DFT results

Within r²SCAN, La2Au4Ge3Sb (#115) is found to have a magnitude of CQ(Sb) of 199 MHz and a highest ν_NQR(Sb) of 59.7 MHz.

Within r2SCAN+U+rVV10 shifted to the HSE06 gap, KMgMoCl6 (#163) is found to have a photon energy at which the direct absorption coefficient reaches 1 μm⁻¹ of 4.16 eV, a calculated onset–gap separation (E_onset − E_gap) of 0.41 eV, a photon energy at which the direct absorption coefficient reaches 10 μm⁻¹ of 5.28 eV, a direct absorption coefficient at 589 nm of 0.00 per μm and a maximum theoretical PV efficiency for a 0.5-micrometer-thick absorber (direct absorption only) of 0.0 %.

Within r2SCAN+rVV10, C16H38Cl2CuN6O8 (#2) is found to have a mean atomic volume of 8.2 Å³/atom.

ZnGa7Al4 (#2) was studied in r²SCAN, where its principal component of the electric field gradient at the zinc site equals 1.14 ×10²¹ V/m², its asymmetry parameter of the electric field gradient at Zn equals 0.59, its magnitude of CQ(Zn) equals 3.35 MHz and its highest ν_NQR(Zn) equals 0.949 MHz.

Within r²SCAN, Ag6Zn4Al (Cmcm) is found to have an enthalpy of formation of 0.01 eV atom⁻¹.

Within r²SCAN, PtP2O7 (platinum pyrophosphate) (#14) is found to have an average Bader charge of Pt of 1.86 e, an average Bader charge of P of 3.88 e and an average Bader charge of O of -1.37 e.

Within r2SCAN+rVV10, C7H4S3 (#15) is found to have an elastic constant C46 of -1.2 GPa.

Within r²SCAN, Ba4Au3Bi (#139) is found to have a 6p-projected electron count per Bi site in the occupied bands of 4.8 and an occupied Bi 6p band center relative to the Fermi level of -1.80 eV.

UCm4O10 (#87) was studied in r²SCAN, where its M_tot equals 26 μB per formula unit, its μ0M equals 1.53 T and its spin polarisation at the Fermi level equals 100 %.

Within r2SCAN+rVV10, Li3UTe4 (P2/c) is found to have an enthalpy of formation of -0.99 eV atom⁻¹.

Within r2SCAN+rVV10 shifted to the HSE06 gap, Rb3Pb2I2Br5 (#139) is found to have a calculated onset–gap separation (E_onset − E_gap) of 0.01 eV, a photon energy at which the direct absorption coefficient reaches 10 μm⁻¹ of 3.16 eV, a direct absorption coefficient at 589 nm of 0.00 per μm and a maximum theoretical PV efficiency for a 0.5-micrometer-thick absorber (direct absorption only) of 12.1 %.

Rb2LiGaAs2 (#72) was studied in r2SCAN+rVV10, where its enthalpy of formation equals -0.70 eV atom⁻¹.

Within r²SCAN, CoPdAu (#129) is found to have an average imaginary part of the interband relative permittivity (800–2500 nm) of 42.

Within r²SCAN, Zr4C3N (#221) is found to have an elastic constant C11 of 500 GPa, an elastic constant C12 of 111 GPa and an elastic constant C44 of 177 GPa.

Within r2SCAN+rVV10, the 237Np Mössbauer spectrum of Tl4NpSe4 (#12) is found to have a δIS (Np, rel. to NpAl2) of -1 mm/s.

Ca3ZnMnO6 (#167) was studied in r2SCAN+U, where its mean atomic spin moment of manganese including its induced spin density equals 3 μ_B.

Sn3(PO4)2 (P21/c) was studied in r²SCAN, where its 2p-projected electron count per O site in the occupied bands equals 5.0 and its mean energy of the filled oxygen 2p states measured from the valence band edge equals -3.75 eV.

Rb2AgSbS4 (#14) was studied in r2SCAN+rVV10, where its pressure coefficient of the band gap dE_g/dP equals 34.3 meV/GPa, its calculated bandgap volume deformation potential αV equals -0.85 eV, its calculated hydrostatic deformation potential of the lowest direct gap (dE/d ln V) equals -0.85 eV and its bulk modulus equals 24.8 GPa.

Mg14AlSi (#187) was studied in r²SCAN, where its interband contribution to ε2 at 3 eV equals 4.3 and its interband contribution to ε2 at 5 eV equals 0.78.

Within r²SCAN, Y2MgIr4Ge3 (#115) is found to have an average Bader charge of Y of 1.84 e, an average Bader charge of Mg of 1.58 e, an average Bader charge of Ir of -1.42 e and an average Bader charge of Ge of 0.14 e.

Within r²SCAN, Tl2AlF5 (#63) is found to have a mass density of 6.06 g/cc.

Ti3Mo2Pd (P4/mmm) was studied in r²SCAN, where its 3d-projected electron count per Ti site in the occupied bands equals 2.8, its occupied Ti 3d band center relative to the Fermi level equals -1.61 eV, its 4d-projected electron count per Mo site in the occupied bands equals 5.5, its occupied Mo 4d band center relative to the Fermi level equals -1.73 eV, its 4d-projected electron count per Pd site in the occupied bands equals 9.2 and its occupied Pd 4d band center relative to the Fermi level equals -3.82 eV.

TiCu4ZnAl2 (#123) was studied in r²SCAN, where its Ti 3d partial density of states at the Fermi level per eV per Ti atom equals 1.60, its Cu 3d partial density of states at the Fermi level per eV per Cu atom equals 0.10, its Zn 3d partial density of states at the Fermi level per eV per Zn atom equals 0.009 and its Al 3p partial density of states at the Fermi level per eV per Al atom equals 0.26.

Tl3La(BO3)4 (R32) was studied in r²SCAN, where its average Bader volume per Tl atom equals 15.5 Å3, its average Bader volume per La atom equals 19.2 Å3, its average Bader volume per B atom equals 1.6 Å3 and its average Bader volume per O atom equals 14.7 Å3.